Simulation summary

crystal	case	theory	remark	XPS chemical shift ΔEb of the Zn 2p level relative to its mean in the defect-free film [eV]
low-density amorphous InGaZnO4 (4.75 g/cm³)	Zn atom (neighbours O at 1.82, 1.89 and 2.06 Å; nearest metal Ga at 2.97 Å; 1.95 Å from the defect) at an O vacancy (charge +2; the missing O was bonded to 1 In, 1 Ga and 2 Zn; nearest metals Zn at 2.0 Å, Ga at 2.1 Å, Zn at 2.1 Å, In at 2.9 Å and Zn at 3.1 Å)	LAK ΔSCF on r2SCAN geometries	not checked against measurements; a learned potential made the glass; without the cell's charged background, about 0.2 eV higher per unit of positive charge	1.32